Calculated properties

[PBE] tetragonal Dy2O2Te (I4/mmm), +1.5% biaxial strain in the (001) plane, other dimensions held: average nearest-neighbor distance = 2.523 Å, shortest O–X distance (X in the first shell) = 2.271 Å, first-shell O bond distance (max.) = 2.271 Å
[PBEsol] tetragonal O6SeW (P4mm), on the lattice of WMoO6 (remark: doubtful): average nearest-neighbor distance = 1.784 Å
[PBEsol] 51R-CSi (R3m), +2% biaxial strain in the (0001) plane, other dimensions held: average nearest-neighbor distance = 1.899 Å, shortest Si–X distance (X in the first shell) = 1.897 Å, first-shell Si bond distance (max.) = 1.917 Å
[PBE] monoclinic CuZn4 (C2/m), +3% uniaxial strain along [100], other dimensions held: average nearest-neighbor distance = 2.638 Å, shortest Cu–X distance (X in the first shell) = 2.626 Å, first-shell Cu bond distance (max.) = 2.739 Å
[r2SCAN] rhombohedral NaNbO3 (R3m), +2.4% biaxial strain in the (0001) plane, other dimensions held: average nearest-neighbor distance = 2.016 Å, shortest O–X distance (X in the first shell) = 1.886 Å, first-shell O bond distance (max.) = 2.159 Å
[PBEsol] trigonal C6MoNb3Ta2 (P3m1), -3% biaxial strain in the (11-20) plane, other dimensions held: average nearest-neighbor distance = 2.141 Å, shortest Ta–X distance (X in the first shell) = 2.140 Å, first-shell Ta bond distance (max.) = 2.184 Å
[PBE+D3(BJ)] hexagonal NbS2Se2W (P-6m2), +3% uniaxial strain along [11-20], other dimensions held: average nearest-neighbor distance = 2.498 Å, shortest Nb–X distance (X in the first shell) = 2.564 Å, first-shell Nb bond distance (max.) = 2.579 Å
[PBEsol] trigonal C2N2TiW3 (P3m1), +1.6% uniaxial strain along [1-100], other dimensions held: average nearest-neighbor distance = 2.163 Å, shortest W–X distance (X in the first shell) = 2.138 Å, first-shell W bond distance (max.) = 2.228 Å
[PBE] trigonal GdO3Sc (P3m1), on the lattice of LaScO3: average nearest-neighbor distance = 2.188 Å, ⟨dNN⟩ (Gd site, 6-fold coordination) = 2.386 Å
[PBE] monoclinic Nb2O8TiV (C2/m), +4.5% shear strain between [010] and [001]: average nearest-neighbor distance = 1.998 Å, shortest Nb–X distance (X in the first shell) = 2.002 Å, first-shell Nb bond distance (max.) = 2.034 Å
[PBEsol] NiAl2 (I4/mmm), +6.75% shear strain between [001] and [100]: average nearest-neighbor distance = 2.486 Å, shortest Al–X distance (X in the first shell) = 2.486 Å, first-shell Al bond distance (max.) = 2.728 Å
[PBE+D3(BJ)] monoclinic HfS2Se2Sn (P2/m), +3% biaxial strain in the (100) plane, other dimensions held: average nearest-neighbor distance = 2.625 Å, shortest Sn–X distance (X in the first shell) = 2.628 Å, first-shell Sn bond distance (max.) = 2.768 Å
[PBE+D3(BJ)] Ga4Te3S (P3m1), -3% biaxial strain in the (0001) plane, other dimensions held: average nearest-neighbor distance = 2.495 Å, shortest Te–X distance (X in the first shell) = 2.614 Å, first-shell Te bond distance (max.) = 2.621 Å
[r2SCAN] Ga4As3Bi (Pmm2), +1.5% biaxial strain in the (001) plane, other dimensions held: average nearest-neighbor distance = 2.517 Å, shortest As–X distance (X in the first shell) = 2.467 Å, first-shell As bond distance (max.) = 2.518 Å
[PBEsol] rhombohedral FeMn3Si4 (R3), +4.5% shear strain between [1-100] and [11-20]: average nearest-neighbor distance = 2.258 Å, shortest Si–X distance (X in the first shell) = 2.234 Å, first-shell Si bond distance (max.) = 2.831 Å
[PBEsol] orthorhombic As2Ga3Sb (Imm2), -3% biaxial strain in the (100) plane, other dimensions held: average nearest-neighbor distance = 2.436 Å, shortest Sb–X distance (X in the first shell) = 2.564 Å, first-shell Sb bond distance (max.) = 2.577 Å
[PBEsol] trigonal CdO6Zn5 (P3m1), on the lattice of MgZn5O6: average nearest-neighbor distance = 1.950 Å, ⟨dNN⟩ (Cd site, 4-fold coordination) = 2.118 Å
[PBEsol] orthorhombic Co3Fe2MnNi6 (Pmm2), on the lattice of MnFe2Pd3Ni6: average nearest-neighbor distance = 2.539 Å, ⟨dNN⟩ (Co site, 12-fold coordination) = 2.565 Å
[PBE+D3(BJ)] TaAsCl (R3m), +3.6% shear strain between [1-100] and [0001]: average nearest-neighbor distance = 2.576 Å, shortest Cl–X distance (X in the first shell) = 2.508 Å, first-shell Cl bond distance (max.) = 2.512 Å
[PBEsol] monoclinic Ge3N8SiSn2 (Cm), +2.4% uniaxial strain along [001], other dimensions held: average nearest-neighbor distance = 1.958 Å, shortest N–X distance (X in the first shell) = 1.910 Å, first-shell N bond distance (max.) = 2.160 Å
[PBE] PbSrCrBiSe6 (F-43m), on the lattice of BaSrCrBiSe6: average nearest-neighbor distance = 2.748 Å, ⟨dNN⟩ (Pb site, 12-fold coordination) = 3.727 Å
[PBE] tetragonal GeHfO4 (P-4m2), at 20 GPa (remark: doubtful): average nearest-neighbor distance = 1.921 Å, ⟨dNN⟩ (Ge site, 4-fold coordination) = 1.889 Å
[PBE] MoO6W, sheet, +1.6% biaxial strain in its plane: average nearest-neighbor distance = 1.789 Å, distance between the outermost atomic planes = 6.318 Å, shortest W–X distance (X in the first shell) = 1.706 Å, first-shell W bond distance (max.) = 2.111 Å
[PBEsol] S4SnTi, sheet: average nearest-neighbor distance = 2.458 Å, distance between the outermost atomic planes = 2.902 Å, lattice constant a = 3.492 Å, unit-cell parameter b = 6.208 Å, ⟨dNN⟩ (Ti site, 6-fold coordination) = 2.442 Å
[PBE] orthorhombic AlGaLi2O4 (C2221), +2% biaxial strain in the (001) plane, other dimensions held: average nearest-neighbor distance = 1.850 Å, shortest Li–X distance (X in the first shell) = 1.986 Å, first-shell Li bond distance (max.) = 2.107 Å
[PBEsol] rock-salt INa, -4.5% uniaxial strain along [111], other dimensions held: average nearest-neighbor distance = 3.151 Å, shortest I–X distance (X in the first shell) = 3.151 Å, first-shell I bond distance (max.) = 3.151 Å
[PBEsol] cubic SrTiO3 (Pm-3m), +2.25% shear strain between [110] and [001]: average nearest-neighbor distance = 2.105 Å, shortest Sr–X distance (X in the first shell) = 2.733 Å, first-shell Sr bond distance (max.) = 2.777 Å
[PBE] rutile GeO2, +2.25% shear strain between [100] and [001]: average nearest-neighbor distance = 1.889 Å, shortest Ge–X distance (X in the first shell) = 1.889 Å, first-shell Ge bond distance (max.) = 1.948 Å
[PBE+D3(BJ)] rhombohedral Sb8Te9 (R-3m), on the lattice of Bi8Te9: average nearest-neighbor distance = 3.066 Å, average distance from the Sb site to its first coordination shell = 3.104 Å
[PBE] AgCuZn2 (P4/mmm), +4.5% uniaxial strain along [110], other dimensions held: average nearest-neighbor distance = 2.619 Å, shortest Zn–X distance (X in the first shell) = 2.565 Å, first-shell Zn bond distance (max.) = 3.084 Å
[PBE] Ge2Sb2Se2Te3 (Cm), +4.5% biaxial strain in the (001) plane, other dimensions held: average nearest-neighbor distance = 2.700 Å, shortest Ge–X distance (X in the first shell) = 2.556 Å, first-shell Ge bond distance (max.) = 3.839 Å
[PBE+D3(BJ)] hexagonal CuS3Sc2Se (P-6m2), +1.5% uniaxial strain along [11-20], other dimensions held: average nearest-neighbor distance = 2.438 Å, shortest S–X distance (X in the first shell) = 2.180 Å, first-shell S bond distance (max.) = 2.477 Å